Q: What does DFT-r2SCAN give for ordered PbSe0.5S0.5 (P-4m2, #115)?
A: The volume per atom is 38.0 A^3/atom.

Q: What does DFT-r2SCAN give for La4AgS7 (C2/m, #12) (+2.4% biaxial strain in the (010) plane)?
A: The volume per atom is 26.0 A^3/atom.